Simulation summary

| compound | symmetry | case | functional | calculated band gap [eV] |
|---|---|---|---|---|
| NaLaHf2O6 | R3 | - | HSE12s | 6.1 |
| LaBi2O4Br | P4/mmm | -1.6% axial strain in the [100] direction | HSE06 | 2.1 |
| Sc3BiSeTe5 | Cm | ε_biax = -1% in the (100) plane | HSE06 | 1.3 |
| Sr2BaAl | P4mm | - | r²SCAN | 0.0 |